Formula & System & Theory & Remark & Result \\
\hline
MoCl4 adsorbed on Mo(321) & - & detailed balance with unit sticking on r2SCAN+rVV10//rev-vdW-DF2 & the same calculation in rev-vdW-DF2 missed its lab check on binding energies; some starts fell apart, so it may be short-lived & log10 of the desorption rate constant in s⁻¹ at 200 °C -47.5; log10 of the desorption rate constant in s⁻¹ at 300 °C -36.1; log10 of the desorption rate constant in s⁻¹ at 400 °C -28.2 \\
dissociation of adsorbed SiClF$_2$ into adsorbed SiF$_2$ and adsorbed Cl on the Ru/Si-terminated (110) surface of CsCl-type RuSi & - & harmonic transition-state theory on RPBE//rev-vdW-DF2 & - & log10(k$_1$/s⁻¹), forward step, T = 200 °C 4.0; log10(k$_1$/s⁻¹), forward step, T = 300 °C 5.5; log10(k$_1$/s⁻¹), forward step, T = 400 °C 6.6; log10 of the site-normalized backward rate constant in s⁻¹ at unit coverages, 300 °C 9.6 \\
low-density amorphous SiO$_2$ network & one CH4 molecule, deepest energy well in a single cell, centered 3.45 Å from the closest atom of the undisturbed matrix, with a closest contact of 2.72 Å between H and O & PBE0-D3(BJ) on r2SCAN+rVV10 geometries & not checked against measurements; the glass is a bond-switching model & solution energy (relative to the free gas, negative if bound) -0.32 eV \\
proton dissociation step [Pd(C$_2$H$_3$N$_3$)(H$_2$O)$_3$]^2+ <=> [Pd(C$_2$H$_3$N$_3$)(OH)(H$_2$O)$_2$]^+ + H^+ in water & ligand, in any protonation state: 1,2,4-triazole & ωB97M-V/SMD//B3LYP-D4 with 12 explicit outer waters & this method missed its lab check; the method's mean absolute error on like measurements is 1.6 log units & ionisation constant pKa at 25 °C 4.8; standard reaction free energy ΔG° at 25 °C 27.5 kJ mol⁻¹ \\
Si(001)-(2×1) with spectator H adatoms and a single As atom in the closest equivalent top-layer site without a direct bond to the reaction site & reaction Cl* + H* → HCl(g) (recombinative desorption) at neighbouring atoms of two dimers in one row (Si-Cl and Si-H), no H on As, 2.36 nm² surface cell & r2SCAN+rVV10 & this method missed its lab check on barriers & activation energy barrier (E$_a$) 2.99 eV; reverse activation energy from the adsorbed products 0.05 eV; overall energy barrier including desorption (largest rise from any state to a later one) 3.15 eV \\
gaseous (1,5-cyclooctadiene)dimethylplatinum (PtMe2(cod)) & C atom (bonded to H, 2 C and Pt; one of 4 alike), one molecule in free space & PBEsol ΔSCF on r2SCAN+rVV10 geometries & its lab check passed, but lacked some of these elements & C 1s binding energy (referenced to the vacuum level, calibrated to one measured line) 290.25 eV; C 1s CLS relative to C coordinated to 4 H in an isolated CH$_4$ molecule -0.59 eV \\
pair of bare Mo(110) and, as its reference, amorphous SiO$_2$ with 4.1 OH/nm² & initial uptake of MoCl5 after the inhibitor pyrrole (100 Pa; a layer with a one-molecule gap in each cell wherever it stays), precursor pressure at the surface 10 Pa & transition-state theory on r2SCAN+rVV10 (no better than guessing on published processes) & this method missed its lab check on sticking probabilities; first steps on ideal surfaces, not a film's selectivity; one patch of a glass that a learned potential made; the slab has a lower form; this approach missed its lab check on selectivity; uptake on Mo(110) is rough; uptake on SiO2 is rough & log10 of the ratio of the uptake rate on Mo(110) to that on SiO$_2$ at 250 °C 1.0; log10 of the ratio of the uptake rate on Mo(110) to that on SiO$_2$ at 400 °C 1.8; log10 of the ratio of the uptake rate on Mo(110) to that on SiO$_2$ at 550 °C 2.2 \\
an isolated pair of neutral Na and Sn atoms & lowest electronic state found, relative to the separate atoms & scalar-relativistic PBE0 & not checked against measurements; the basis may hold a barely bound electron too tightly & pair interaction energy at an interatomic distance of 0.2 Å 9923.7 eV \\